[PBEsol] In₂AgAu₉ (P4/mmm, No. 123), neutral Ag self-interstitial, 24-atom simulation cell (remark: doubtful): density of states within about 0.4 eV of the Fermi energy = 0.299 states/eV per atom
[N12-SX] Y2Pd3ZnSi4 (P-4m2): density of states within about 0.4 eV of the Fermi energy = 0.260 states/eV per atom
[PBEsol] Fe₂CuInSe₄ (I4̄2m, No. 121), neutral In self-interstitial, 32-atom simulation cell: density of states within about 0.4 eV of the Fermi energy = 0.656 states/eV per atom, spin polarisation near the Fermi level = 2.09 %, net spin magnetization integrated over the cell = 0.165 Bohr magnetons, largest on-site spin moment = 2.736 Bohr magnetons
[vdW-DF-C09] Ga₄Pd₂CaSrSi₂ (C2, No. 5): density of states within about 0.4 eV of the Fermi energy = 0.322 states/eV per atom
[GFN1-xTB (tight binding)] Pt3Se4 (R-3m): density of states within about 0.4 eV of the Fermi energy = 0.390 states/eV per atom
[PBEsol] TiScSi (P4/nmm, No. 129): density of states within about 0.4 eV of the Fermi energy = 0.924 states/eV per atom
[PBEsol] D022 TaAl3 (I4/mmm), Ag substituting for Al (site 1 of 2), 1 in 27: density of states within about 0.4 eV of the Fermi energy = 0.243 states/eV per atom
[r2SCAN+D3(BJ)-ATM] Al₃Pd₂Sc₃Si (P31m, No. 157), neutral Sc vacancy, 54-atom simulation cell: density of states within about 0.4 eV of the Fermi energy = 0.422 states/eV per atom
[r2SCAN+rVV10] TiWCo4 (P-6m2), Sc substituting for Ti, 1 in 6: density of states within about 0.4 eV of the Fermi energy = 1.113 states/eV per atom, spin polarisation near the Fermi level = -28.75 %, net spin magnetization integrated over the cell = 40.43 Bohr magnetons, largest on-site spin moment = 1.781 Bohr magnetons
[HSE06] InGa2Te4 (I-4): density of states within about 0.4 eV of the Fermi energy = 0.445 states/eV per atom
[r2SCAN+SOC] Pb₃CuHf₅ (P6₃/mcm, No. 193), Sb-on-Pb substitution, 1-in-12 replacement: density of states within about 0.4 eV of the Fermi energy = 0.671 states/eV per atom
[r2SCAN] SrPd4In6 (I-42m): density of states within about 0.4 eV of the Fermi energy = 0.427 states/eV per atom